Calculated properties

hexagonal Y₃CuSnS₇ [#173] was studied in r²SCAN, where its electron Fröhlich parameter αe equals 1.39, its electron polaron binding energy Ep equals 49 meV, its polaron effective mass m*p (electron) equals 0.96 m₀, its Frohlich coupling strength for holes equals 1.59, its E_bind of the hole polaron equals 56 meV and its polaron-renormalised hole mass equals 1.4 m₀.
monoclinic AgSi₂BO₆ [#15] was studied in r²SCAN, where its electron Fröhlich parameter αe equals 2.53, its electron polaron binding energy Ep equals 172 meV, its polaron effective mass m*p (electron) equals 1.0 m₀, its Frohlich coupling strength for holes equals 6.38 and its average LO phonon energy equals 66 meV.
monoclinic InB₃O₆ [#5] was studied in r²SCAN, where its effective e33 along the optimum direction equals 0.79 C m⁻², its hydrostatic d coefficient magnitude equals 10.8 pC/N, its largest longitudinal piezoelectric voltage constant equals 417 mV m/N, its largest electromechanical coupling k_t² equals 8.5 %, its highest thickness-shear piezoelectric coupling K² equals 29.3 % and its max. e31,f (clamped film) equals 1.38 C m⁻².
monoclinic NaCo(SO₄)F·2H₂O [#11] was studied in HSE06, where its high-frequency relative permittivity equals 2.35, its real part of the refractive index equals 1.53, its n_max − n_min equals 0.040, its electronic zero-frequency reflectivity R(0) equals 0.044 and its high-frequency polarizability α∞ equals 10.1 Å³ per formula unit.
orthorhombic La₄O₄Se₂S [#38] was studied in r²SCAN, where its elastic modulus c11 equals 142 GPa, its elastic modulus c12 equals 48.4 GPa, its elastic modulus c13 equals 49.8 GPa, its elastic modulus c22 equals 174 GPa, its elastic modulus c23 equals 60.2 GPa and its elastic modulus c33 equals 120 GPa.
monoclinic BaIn₂P₂ [#11] (calculated at 300 K) was studied in r²SCAN+rVV10, where its median phonon MFP for thermal transport equals 30 nm, its median speed of heat-carrying phonons equals 1.7 km/s and its median phonon lifetime (heat-carrying modes) equals 18 ps.
Hole carriers in trigonal AgSb(PO₄)₂ [#147] was studied in r²SCAN with spin–orbit coupling, where its Seebeck coefficient at room temperature and a carrier concentration of 1e+18 cm⁻³ equals 669 μV K⁻¹, its Seebeck coefficient at room temperature and a carrier concentration of 1e+19 cm⁻³ equals 471 μV K⁻¹, its Seebeck coefficient at room temperature and a carrier concentration of 1e+20 cm⁻³ equals 276 μV K⁻¹ and its Seebeck coefficient at room temperature and a carrier concentration of 1e+21 cm⁻³ equals 108 μV K⁻¹.
Within r²SCAN and r²SCAN+rVV10, tetragonal CaAu₂F₁₂ [#115] is found to have a highest frozen-ion linear electro-optic coefficient of 0.32 pm/V.
Within r²SCAN with spin–orbit coupling, tetragonal In₄GeS₃ [#139] (remark: The undoped crystal's own electrons and holes change the coefficient by 10 μV/K or more up to 10²¹ per cm³ at 300 K, up to 10²¹ at 600 K and up to 10²¹ at 900 K, and the second set's often at heavier doping and lower temperature too. Those values, of which some even have their sign reversed, hang on the overlap, and on giving electrons and holes the same relaxation time. r2SCAN can close a real gap. HSE06 gives these bands no gap) is found to have an intrinsic Seebeck coefficient at room temperature with DOS scattering of 9 μV K⁻¹, an intrinsic Seebeck coefficient at 600 K with DOS scattering of 14 μV K⁻¹ and an intrinsic Seebeck coefficient at 900 K with DOS scattering of 17 μV K⁻¹.
Within r²SCAN+rVV10, monoclinic Cu₂MnSnTe₃S [#8] (calculated at 300 K) is found to have a lattice contribution to the thermal conductivity of 4.9 W m⁻¹ K⁻¹, a κ_lat without phonon-isotope scattering of 4.9 W m⁻¹ K⁻¹, a lattice thermal conductivity κL for 100 nm grains of 2.5 W m⁻¹ K⁻¹, a lattice thermal diffusivity of 3.2 mm²/s, an isochoric heat capacity per unit volume of 1.50 MJ/(m³ K) and a heat-capacity-weighted mean anharmonic linewidth relative to frequency (%) of 1.9.
Holes in WMoSe4 [P-6m2] was studied in r²SCAN with spin–orbit coupling (remark: The undoped crystal's own electrons and holes change the coefficient by 10 μV/K or more up to 10¹⁸ per cm³ at 900 K, and the second set's often at heavier doping and lower temperature too. Those values hang on the gap, and on giving electrons and holes the same relaxation time. r2SCAN usually makes a gap too narrow. HSE06 gives these bands a gap of 1.30 eV), where its Seebeck coefficient at 600 K and a carrier concentration of 1e+18 cm⁻³ equals 604 μV K⁻¹, its Seebeck coefficient at 600 K and a carrier concentration of 1e+19 cm⁻³ equals 407 μV K⁻¹, its Seebeck coefficient at 600 K and a carrier concentration of 1e+20 cm⁻³ equals 215 μV K⁻¹ and its Seebeck coefficient at 600 K and a carrier concentration of 1e+21 cm⁻³ equals 66 μV K⁻¹.
ilmenite-type LiAsO3 [R-3] (at 300 K) was studied in r²SCAN, where its frequency below which phonons contribute 50% of κL in 100 nm grains equals 118 cm-1 and its frequency below which phonons contribute 90% of κL in 100 nm grains equals 244 cm-1.
Ca2InNbO6 [P21/c] (at 300 K) was studied in r²SCAN, where its κL along a in a single 100 nm grain equals 3.3 W m⁻¹ K⁻¹, its lattice thermal conductivity along the b axis within a single 100 nm grain equals 3.2 W m⁻¹ K⁻¹ and its grain-interior phonon thermal conductivity parallel to c at 100 nm grain size equals 3.5 W m⁻¹ K⁻¹.
Holes in LaTiGe3 [P63/mmc] was studied in HSE06 with spin–orbit coupling, where its Seebeck coefficient at 900 K and a carrier concentration of 1e+18 cm⁻³ equals -16 μV K⁻¹, its Seebeck coefficient at 900 K and a carrier concentration of 1e+19 cm⁻³ equals -16 μV K⁻¹, its Seebeck coefficient at 900 K and a carrier concentration of 1e+20 cm⁻³ equals -15 μV K⁻¹ and its Seebeck coefficient at 900 K and a carrier concentration of 1e+21 cm⁻³ equals -8 μV K⁻¹.
Within r²SCAN, hexagonal La₃CdAlS₇ [#173] (calculated at 300 K) is found to have a phonon frequency below which 50% of the heat is carried of 34 cm-1 and a phonon frequency below which 90% of the heat is carried of 78 cm-1.
tetragonal Ba₂AgCuTe₂F₂ [#115] was studied in r²SCAN, where its E_form equals -2.15 eV per atom.
Within r²SCAN, triclinic CuMoO₄ [#2] is found to have a constant-volume specific heat capacity at 298 K of 0.496 J/g·K.
rhombohedral Sr₂Pd₃O₈ [#166] was studied in r²SCAN, where its √⟨u²⟩ per Cartesian component for Sr at 0 K equals 0.038 angstrom, its √⟨u²⟩ per Cartesian component for Pd at 0 K equals 0.030 angstrom and its √⟨u²⟩ per Cartesian component for O at 0 K equals 0.053 angstrom.
Within r²SCAN+rVV10, Cd4TeS3 [R3m] is found to have an E_form of -0.68 eV per atom.
tetragonal BeAl₂S₄ [#121] (calculated at 300 K) was studied in r²SCAN, where its phonon frequency below which 50% of the heat is carried equals 80 cm-1 and its phonon frequency below which 90% of the heat is carried equals 173 cm-1.
N-type carriers in tetragonal Zn₃WN₄ [#121] was studied in r²SCAN with spin–orbit coupling, where its Seebeck coefficient at 900 K and a carrier concentration of 1e+18 cm⁻³ equals -706 μV K⁻¹, its Seebeck coefficient at 900 K and a carrier concentration of 1e+19 cm⁻³ equals -508 μV K⁻¹, its Seebeck coefficient at 900 K and a carrier concentration of 1e+20 cm⁻³ equals -312 μV K⁻¹ and its Seebeck coefficient at 900 K and a carrier concentration of 1e+21 cm⁻³ equals -131 μV K⁻¹.
Within r²SCAN, LaGaOS2 [Pbcm] (at 300 K) is found to have a frequency below which phonons contribute 50% of κL in 100 nm grains of 69 cm-1 and a frequency below which phonons contribute 90% of κL in 100 nm grains of 366 cm-1.
tetragonal ZnBe₃O₄ [#121] (calculated at 600 K) was studied in r²SCAN, where its cubic anharmonicity of the forces at classical thermal amplitudes as a percentage of the harmonic term equals 19, its percentage contribution of four-phonon processes to the scattering of heat-carrying phonons equals 8 and its off-diagonal contribution to lattice thermal conductivity in percent equals 4.
Within r²SCAN, LaAu [Pnma] is found to have a √⟨u²⟩ per Cartesian component for La at 298 K of 0.106 angstrom and a √⟨u²⟩ per Cartesian component for Au at 298 K of 0.112 angstrom.
Within r²SCAN, orthorhombic YAuO₃ [#57] (remark: has imaginary modes) is found to have a most negative vibrational frequency of the lattice of -19 cm-1, a largest phonon frequency in the Brillouin zone of 715 cm-1 and a highest Γ-point LO phonon wavenumber of 714 cm-1.
Electrons in Ga4Sb3As [P-43m] was studied in HSE06 with spin–orbit coupling, where its Seebeck coefficient at 600 K and a carrier concentration of 1e+18 cm⁻³ equals -205 μV K⁻¹, its Seebeck coefficient at 600 K and a carrier concentration of 1e+19 cm⁻³ equals -158 μV K⁻¹ and its Seebeck coefficient at 600 K and a carrier concentration of 1e+20 cm⁻³ equals -62 μV K⁻¹.
Hole carriers in triclinic Na₂H₄Te₂O₇ [#2] was studied in r²SCAN with spin–orbit coupling, where its Seebeck coefficient at room temperature and a carrier concentration of 1e+18 cm⁻³ equals 717 μV K⁻¹, its Seebeck coefficient at room temperature and a carrier concentration of 1e+19 cm⁻³ equals 519 μV K⁻¹, its Seebeck coefficient at room temperature and a carrier concentration of 1e+20 cm⁻³ equals 322 μV K⁻¹ and its Seebeck coefficient at room temperature and a carrier concentration of 1e+21 cm⁻³ equals 127 μV K⁻¹.
Within HSE06 with spin–orbit coupling, n-type carriers in monoclinic BiGa₂BO₆ [#15] is found to have a peak τ-scaled power factor σS²/τ at room temperature of 9.7 ×10¹⁰ W/(m K² s), a peak τ-scaled power factor σS²/τ at 600 K of 19 ×10¹⁰ W/(m K² s) and a peak τ-scaled power factor σS²/τ at 900 K of 22 ×10¹⁰ W/(m K² s).
Within r²SCAN with spin–orbit coupling, monoclinic CuMo₂SbO₈ [#15] (remark: The undoped crystal's own electrons and holes change the coefficient by 10 μV/K or more up to 10¹⁹ per cm³ at 600 K and up to 10²⁰ at 900 K, and the second set's often at heavier doping and lower temperature too. Those values, of which some even have their sign reversed, hang on the gap, and on giving electrons and holes the same relaxation time. r2SCAN usually makes a gap too narrow. HSE06 gives these bands a gap of 1.51 eV; The holes are so heavy that they may hop rather than move in bands, which the calculation assumes) is found to have an intrinsic Seebeck coefficient at 600 K with DOS scattering of -610 μV K⁻¹ and an intrinsic Seebeck coefficient at 900 K with DOS scattering of -426 μV K⁻¹.
rhombohedral Pr₄Si₃S₁₂ [#161] was studied in r²SCAN, where its high-frequency relative permittivity equals 6.22, its ionic contribution to the dielectric constant equals 16.0, its real part of the refractive index equals 2.49, its n_max − n_min equals 0.013, its electronic zero-frequency reflectivity R(0) equals 0.183 and its high-frequency polarizability α∞ equals 65.4 Å³ per formula unit.
Within r²SCAN, trigonal MgInAlF₆ [#149] is found to have an average phonon frequency of the Mg atoms of 348 cm-1, an average phonon frequency of the In atoms of 51 cm-1, an average phonon frequency of the Al atoms of 455 cm-1 and an average phonon frequency of the F atoms of 313 cm-1.
Within r²SCAN, AgZnAsS3 [Cc] is found to have a static k value of 11.8.